{"formula": "Ag4Cu4Rh", "sg": "I4/mmm, #139", "xc": "r²SCAN+SOC", "remark": "doubtful: it includes the strain energy of another functional's geometry", "enthalpy of mixing ΔH_mix from the I4/mmm end members RhCu8 and RhAg8 [meV per atom]": 112.0}